Computed values

Task: estimate the PBE0-D3(BJ) on r2SCAN+rVV10 geometries result for one He atom in SiO2 (amorphous) (closest guest–host pair He···O at 2.38 Å, in one cell's bottleneck, bounded by a ring of 7 Si plus 7 O and centred 2.29 Å from the nearest atom of the glass without the guest) (remark: not checked against measurements; a learned potential made the glass).
Answer: activation energy for permeation, from the gas phase to the top of the easiest path through the glass 0.17 eV and diffusion barrier (highest point on the lowest-barrier path through the glass, relative to the lowest-energy site) 0.22 eV

Q: What does r2SCAN on r2SCAN+rVV10 geometries give for one NH3 molecule in organosilicate glass (SiCOH) with two methyl groups to three Si (modelled as Si27C18O45H54) (at one cell's bottleneck, centred 1.82 Å from the nearest atom of the undisturbed glass, closest contact H to H 2.22 Å) (remark: not checked against measurements; the glass is a bond-switching model)?
A: The activation energy for permeation, from the gas phase to the top of the easiest path through the glass is 0.07 eV and the diffusion barrier (highest point on the lowest-barrier path through the glass, relative to the lowest-energy site) is 0.32 eV.

Q: What does r2SCAN on r2SCAN+rVV10 geometries give for one N2 molecule in a-SiC:H with 42 at.% H (modeled as Si40C44H60) (bottleneck in one glass cell, ring composition 9 Si + 9 C, center-to-nearest-atom distance 1.51 Å in the unperturbed host, shortest contact r(N···H) = 1.86 Å) (remark: not checked against measurements; the glass is a bond-switching model; the top is approximate, as no saddle converged)?
A: The activation energy for permeation, from the gas phase to the top of the easiest path through the glass is 2.23 eV and the diffusion barrier (highest point on the lowest-barrier path through the glass, relative to the lowest-energy site) is 2.30 eV.

Q: What does rev-vdW-DF2 on r2SCAN+rVV10 geometries give for one N2 molecule in amorphous silicon oxycarbide with 9% C and no H (modelled as Si42C10O64) (at one cell's bottleneck, in a ring of 10 Si, 1 C and 9 O atoms, centred 2.35 Å from the nearest atom of the undisturbed glass, closest contact N to O 2.56 Å) (remark: not checked against measurements; the glass is a bond-switching model; for the intact gas, which may also react with the glass)?
A: The activation energy for permeation, from the gas phase to the top of the easiest path through the glass is 0.78 eV and the diffusion barrier (highest point on the lowest-barrier path through the glass, relative to the lowest-energy site) is 1.09 eV.

Q: What does r2SCAN+rVV10 give for one triplet O2 molecule in HfSiO4 (amorphous) (bottleneck of a single cell, ring of 3 Hf + 4 Si + 7 O, center 1.56 Å from nearest unperturbed host atom, min. contact O–O 2.44 Å) (remark: not checked against measurements; a learned potential made the glass; the search can miss sites where the gas takes an electron or reacts)?
A: The activation energy for permeation, from the gas phase to the top of the easiest path through the glass is 1.40 eV, the diffusion barrier (highest point on the lowest-barrier path through the glass, relative to the lowest-energy site) is 1.76 eV and the ΔE_ZPE for the barrier to permeation is 0.04 eV.

Task: estimate the r2SCAN on r2SCAN+rVV10 geometries result for one triplet O2 molecule in amorphous SiBCN with 8% H (modelled as Si28B24N54C8H10) (at one cell's bottleneck, in a ring of 7 Si, 4 B and 11 N atoms, centred 1.86 Å from the nearest atom of the undisturbed glass, closest contact O to H 2.14 Å) (remark: not checked against measurements; the glass is a bond-switching model; the search can miss sites where the gas takes an electron or reacts; for the intact gas, which may also react with the glass).
Answer: activation energy for permeation, from the gas phase to the top of the easiest path through the glass 0.99 eV

Q: What does rev-vdW-DF2 on r2SCAN+rVV10 geometries give for one He atom in amorphous Si40O40N18C10H14 cell representing SiOCN with 11 at.% H (at the bottleneck of one simulation cell, in a ring of 8 Si, 1 C, 2 N and 5 O atoms, centered 2.13 Å from the nearest atom of the unperturbed glass, shortest contact He–H 2.19 Å) (remark: not checked against measurements; the glass is a bond-switching model)?
A: The activation energy for permeation, from the gas phase to the top of the easiest path through the glass is 0.05 eV and the diffusion barrier (highest point on the lowest-barrier path through the glass, relative to the lowest-energy site) is 0.12 eV.

Task: estimate the PBE0-D3(BJ) on r2SCAN+rVV10 geometries result for one CH4 molecule in C96H54 model of a-C:H at 36 at% H (at the bottleneck of one cell, 28-membered C ring, centered 1.35 Å from the nearest atom of the unperturbed glass, shortest contact H–H 1.75 Å) (remark: not checked against measurements; the glass is a bond-switching model).
Answer: activation energy for permeation, from the gas phase to the top of the easiest path through the glass 2.33 eV and diffusion barrier (highest point on the lowest-barrier path through the glass, relative to the lowest-energy site) 1.96 eV

Task: estimate the r2SCAN+rVV10 result for one HF molecule in a-Si:H supercell of composition H12Si108 (hydrogen atomic fraction 10%) (remark: not checked against measurements; a learned potential made the glass; for the intact gas, which may also react with the glass; in some cells a lower path may be missing, or another electronic state may be lower, or one of the path's saddles is unconfirmed, so the barrier may be too low).
Answer: median activation energy of permeability for 5 model cells (peak of the lowest-barrier path across the glass, gas-phase reference) 2.32 eV, permeation activation energy EP including zero-point energy (highest point of the easiest path across the glass, gas-phase reference, 5-cell median) 2.32 eV, median diffusion barrier over 5 cells (highest point on the lowest-barrier path through the glass, relative to the lowest-energy site) 2.68 eV and diffusion barrier height ΔE‡ + ΔZPE (highest point of the easiest path through the glass minus the lowest site, median of 5 cells) 2.65 eV

Task: estimate the rev-vdW-DF2 on r2SCAN+rVV10 geometries result for one H2O molecule in OSG (SiCOH) with one methyl group per Si atom (modeled as Si22C22O33H66) (at the bottleneck of one simulation cell, centered 1.62 Å from the nearest atom of the unperturbed glass, shortest guest–host contact H···O 1.94 Å) (remark: not checked against measurements; the glass is a bond-switching model).
Answer: activation energy for permeation, from the gas phase to the top of the easiest path through the glass -0.07 eV and diffusion barrier (highest point on the lowest-barrier path through the glass, relative to the lowest-energy site) 0.42 eV

Q: What does r2SCAN+rVV10 give for one Ne atom in F-doped silicon oxide (SiOF) with 7 at.% F (amorphous Si36F8O68 model) (remark: not checked against measurements; the glass is a bond-switching model; in some cells the top is approximate, as no saddle converged)?
A: The median activation energy of permeability for 5 model cells (peak of the lowest-barrier path across the glass, gas-phase reference) is 0.16 eV, the permeation activation energy EP including zero-point energy (highest point of the easiest path across the glass, gas-phase reference, 5-cell median) is 0.18 eV, the median diffusion barrier over 5 cells (highest point on the lowest-barrier path through the glass, relative to the lowest-energy site) is 0.31 eV and the diffusion barrier height ΔE‡ + ΔZPE (highest point of the easiest path through the glass minus the lowest site, median of 5 cells) is 0.32 eV.

Q: What does r2SCAN on r2SCAN+rVV10 geometries give for one N2 molecule in Si30C10O55H30 model of organosilicate glass (SiCOH) with a methyl-to-silicon ratio of 1:3 (at the bottleneck of one simulation cell, centered 2.17 Å from the nearest atom of the unperturbed glass, shortest guest–host contact N···H 2.44 Å) (remark: not checked against measurements; the glass is a bond-switching model; what the saddle joins is unconfirmed; the barrier is only a lower bound for its path)?
A: The activation energy for permeation, from the gas phase to the top of the easiest path through the glass is 0.63 eV and the diffusion barrier (highest point on the lowest-barrier path through the glass, relative to the lowest-energy site) is 0.72 eV.

Q: What does rev-vdW-DF2 on r2SCAN+rVV10 geometries give for one H2O molecule in amorphous Si4O5N2 (at one cell's bottleneck, in a ring of 9 Si, 2 N and 7 O atoms, centred 2.12 Å from the nearest atom of the undisturbed glass, closest contact O to Si 2.03 Å) (remark: not checked against measurements; a learned potential made the glass; for the intact gas, which may also react with the glass; a lower path may be missing; the top is approximate, as no saddle converged)?
A: The activation energy for permeation, from the gas phase to the top of the easiest path through the glass is 0.12 eV and the diffusion barrier (highest point on the lowest-barrier path through the glass, relative to the lowest-energy site) is 1.13 eV.

Q: What does rev-vdW-DF2 on r2SCAN+rVV10 geometries give for one N2 molecule in Al2O3 (amorphous) (at the bottleneck of one simulation cell, centered 0.73 Å from the nearest atom of the unperturbed glass, shortest guest–host contact N···O 1.95 Å) (remark: not checked against measurements; a learned potential made the glass; bonds of the glass change; for the intact gas, which may also react with the glass; the gas is partly an ion, which semilocal DFT favours; one of the path's saddles is unconfirmed, so the barrier may be too low; a lower path may be missing)?
A: The activation energy for permeation, from the gas phase to the top of the easiest path through the glass is 5.21 eV and the diffusion barrier (highest point on the lowest-barrier path through the glass, relative to the lowest-energy site) is 4.20 eV.

Task: estimate the PBE0-D3(BJ) on r2SCAN+rVV10 geometries result for one Cl2 molecule in organosilicate glass (SiCOH) with CH2 as a quarter of its bridges (modelled as Si32C16O48H32) (at one cell's bottleneck, in a ring of 8 Si, 1 C and 7 O atoms, centred 1.9 Å from the nearest atom of the undisturbed glass, closest contact Cl to H 2.37 Å) (remark: not checked against measurements; the glass is a bond-switching model; for the intact gas, which may also react with the glass; one of the path's saddles is unconfirmed, so the barrier may be too low).
Answer: activation energy for permeation, from the gas phase to the top of the easiest path through the glass 3.94 eV and diffusion barrier (highest point on the lowest-barrier path through the glass, relative to the lowest-energy site) 4.40 eV

Q: What does r2SCAN on r2SCAN+rVV10 geometries give for one He atom in amorphous SiO2 with one OH group per six Si atoms (Si36O75H6 model) (bottleneck in one glass cell, ring composition 11 Si + 11 O, center-to-nearest-atom distance 1.54 Å in the unperturbed host, shortest contact r(He···H) = 1.78 Å) (remark: not checked against measurements; the glass is a bond-switching model)?
A: The activation energy for permeation, from the gas phase to the top of the easiest path through the glass is 0.27 eV and the diffusion barrier (highest point on the lowest-barrier path through the glass, relative to the lowest-energy site) is 0.28 eV.

Q: What does rev-vdW-DF2 on r2SCAN+rVV10 geometries give for one CH4 molecule in amorphous Si28B6P4O75 (BPSG, 3 B : 2 P : 14 Si) (at the bottleneck of one simulation cell, in a ring of 7 Si, 1 B, 3 P and 11 O atoms, centered 2.22 Å from the nearest atom of the unperturbed glass, shortest contact H–O 2.15 Å) (remark: not checked against measurements; the glass is a bond-switching model)?
A: The activation energy for permeation, from the gas phase to the top of the easiest path through the glass is 1.00 eV and the diffusion barrier (highest point on the lowest-barrier path through the glass, relative to the lowest-energy site) is 1.25 eV.

Q: What does r2SCAN+rVV10 give for one H2 molecule in glassy phosphosilicate network of composition Si32P4O74 with 0.125 P atoms per Si (closest guest–host pair H···O at 2.25 Å, in one cell's bottleneck, bounded by a ring of 6 Si plus 6 O and centred 2.15 Å from the nearest atom of the glass without the guest) (remark: not checked against measurements; the glass is a bond-switching model)?
A: The activation energy for permeation, from the gas phase to the top of the easiest path through the glass is 0.42 eV, the diffusion barrier (highest point on the lowest-barrier path through the glass, relative to the lowest-energy site) is 0.57 eV and the ΔE_ZPE for the barrier to permeation is 0.15 eV.

Task: estimate the PBE0-D3(BJ) on r2SCAN+rVV10 geometries result for one H2 molecule in a-SiCN:H (39 at.% H, Si36N22C28H54) (bottleneck geometry for a single cell: centre to nearest atom of the empty glass 2.03 Å, shortest guest–glass separation H···H 2.22 Å) (remark: not checked against measurements; the glass is a bond-switching model).
Answer: activation energy for permeation, from the gas phase to the top of the easiest path through the glass 0.00 eV and diffusion barrier (highest point on the lowest-barrier path through the glass, relative to the lowest-energy site) 0.13 eV

Q: What does r2SCAN+rVV10 give for one Xe atom in sp²-bonded a-BN (closest guest–host pair Xe···N at 2.58 Å, in one cell's bottleneck, bounded by a ring of 7 B plus 7 N and centred 0.94 Å from the nearest atom of the glass without the guest) (remark: not checked against measurements; the glass is a bond-switching model; bonds of the glass change)?
A: The activation energy for permeation, from the gas phase to the top of the easiest path through the glass is 7.59 eV, the diffusion barrier (highest point on the lowest-barrier path through the glass, relative to the lowest-energy site) is 8.04 eV and the ΔE_ZPE for the barrier to permeation is 0.02 eV.

Q: What does r2SCAN+rVV10 give for one H2 molecule in Al3O3N (amorphous) (at one cell's limiting aperture, a ring window of 5 Al, 1 N and 4 O atoms, centered 1.87 Å from the closest atom of the undeformed glass, nearest contact H–O 2.02 Å) (remark: not checked against measurements; a learned potential made the glass; bonds of the glass change; for the intact gas, which may also react with the glass)?
A: The activation energy for permeation, from the gas phase to the top of the easiest path through the glass is 1.70 eV, the diffusion barrier (highest point on the lowest-barrier path through the glass, relative to the lowest-energy site) is 1.12 eV and the ΔE_ZPE for the barrier to permeation is 0.17 eV.